crystal & space group & method & result \\
\hline
FeTi2O2(PO4)2 & P21/c, #14 & r2SCAN+U & field gradient Vzz (Fe) 20.7 ×10²¹ V/m²; field gradient's asymmetry (Fe) 0.59; field gradient Vzz (Ti) -5.31 ×10²¹ V/m²; field gradient's asymmetry (Ti) 0.50; quadrupole coupling size (Ti) 31.7 MHz; highest NQR line (Ti) 6.61 MHz \\
CeAgAsO & P4/nmm & r²SCAN & field gradient Vzz (O) 0.27 ×10²¹ V/m²; field gradient's asymmetry (O) 0.00; quadrupole coupling size (O) 0.170 MHz; highest NQR line (O) 0.051 MHz \\
Ca3YHf2As6 & C2/m, #12 & r²SCAN & field gradient Vzz (Y) -0.79 ×10²¹ V/m²; field gradient's asymmetry (Y) 0.02; field gradient Vzz (Hf) -2.94 ×10²¹ V/m²; field gradient's asymmetry (Hf) 0.02; quadrupole coupling size (Hf) 240 MHz; highest NQR line (Hf) 51.4 MHz \\
(NH4)2VF5 & Pnma & r2SCAN+U+rVV10 & field gradient Vzz (V) -6.84 ×10²¹ V/m²; field gradient's asymmetry (V) 0.09; quadrupole coupling size (V) 8.60 MHz; highest NQR line (V) 1.84 MHz \\